- Cr6C5 in C2/m: r2SCAN (remark: without LO-TO splitting) ω_max(Γ) 914 cm^-1